First-principles data

At the r2SCAN level, Cd substituting for In (site 4 of 5) in In5Ga2As7 (space group Cm, #8) (1 in 15) shows a substitution energy of 0.95 eV.
According to PBEsol, Ag substituting for Bi in Ga2SnBi2 (space group I4/mmm, #139) (1 in 10) has a substitution energy of 0.29 eV.
At the rVV10 level, N substituting for O (4-fold site) in BaTiAs2O8 (space group P-3, #147) (1 in 24) (remark: doubtful: it includes the strain energy of another functional's geometry) shows a substitution energy of 5.04 eV.
According to rev-vdW-DF2, Li substituting for Pd in MgPd2Ag (space group P4/mmm, #123) (1 in 16) (remark: doubtful: it includes the strain energy of another functional's geometry) has a substitution energy of -0.14 eV.
At the optB88-vdW level, B substituting for N in Zr5Ge3N (space group P63/mcm, #193) (1 in 4) (remark: doubtful: it includes the strain energy of another functional's geometry) shows a substitution energy of 2.86 eV.
At the PBEsol level, Mn substituting for W (next to 6 Mo and 2 W) in W5Mo7 (space group C2/m, #12) (1 in 15) shows a substitution energy of 0.61 eV.
According to PET-OMAD-S (machine-learned potential), Rh substituting for Si in tetragonal yttrium disilicide (1 in 20) has a substitution energy of -2.52 eV.
At the MACE-MPA-0 (machine-learned potential) level, Zn substituting for Cu in stannite-type copper cobalt tin selenide (1 in 8) shows a substitution energy of -0.67 eV.
According to SOGGA11, Cu substituting for Pt (next to 8 Co, 2 Nb and 2 Ti) in Ti2NbCo6Pt3 (space group Pm, #6) (1 in 6) (remark: doubtful: it includes the strain energy of another functional's geometry) has a substitution energy of 1.28 eV.
At the PBEsol level, Ag substituting for Au in PtAuGa2 (space group P-3m1, #164) (1 in 9) shows a substitution energy of 0.53 eV.
At the PBEsol level, Bi substituting for Mo in Ti4MoC4N (space group R-3m, #166) (1 in 4) shows a substitution energy of 7.82 eV.
At the AM05 level, Ru substituting for Ir in Sc2Ir (space group Fd-3m) (1 in 8) (remark: doubtful: it includes the strain energy of another functional's geometry) shows a substitution energy of 1.10 eV.
At the rVV10 level, Ge substituting for Bi in BiTeSe4 (space group P-1, #2) (1 in 6) shows a substitution energy of 0.26 eV.
According to PBEsol, Co substituting for vanadium in tetragonal MnV2O4 (space group I41/amd, #141) (1 in 8) (remark: not the ground state) has a substitution energy of 2.49 eV.
At the PBEsol level, Ni substituting for Pt (site 3 of 5) in CoPt5 (space group Amm2) (1 in 30) shows a substitution energy of -0.23 eV.
At the r2SCAN level, Si substituting for C in Ti3AuC (space group Pm-3m, #221) (1 in 8) shows a substitution energy of 4.82 eV.
At the HSE06+D3(BJ) level, Bi substituting for Te (site 4 of 4) in Ga8Te4SeS3 (space group Pm, #6) (1 in 8) (remark: doubtful) shows a substitution energy of 1.66 eV.
According to rev-vdW-DF2, As substituting for Te (9-fold site) in WSnS2Te2 (space group Cm) (1 in 12) (remark: doubtful: it includes the strain energy of another functional's geometry) has a substitution energy of 0.27 eV.
At the PBEsol level, As substituting for Zn in Cu2ZnSnS4 (space group I-4) (1 in 4) shows a substitution energy of 3.03 eV.
According to OFR2, Fe substituting for Pt in 1T-platinum(IV) sulfide (space group P-3m1, #164) (1 in 9) (remark: doubtful: it includes the strain energy of another functional's geometry) has a substitution energy of 0.47 eV.
At the r2SCAN level, Ag substituting for Cu in chalcopyrite copper aluminum telluride (1 in 8) shows a substitution energy of 0.08 eV.
At the SevenNet-l3i5 (machine-learned potential) level, Cs substituting for Ba (12-fold site) in Ba3Ti4O9 (space group R-3m, #166) (1 in 6) shows a substitution energy of 1.99 eV.
According to HSE06, Na substituting for Nb (site 2 of 2) in monoclinic NbTe2 (space group C2/m) (1 in 9) has a substitution energy of 2.12 eV.
At the AM05 level, Sb substituting for Bi in SrAgBiSe3 (space group P21/m) (1 in 4) (remark: doubtful: it includes the strain energy of another functional's geometry) shows a substitution energy of 0.39 eV.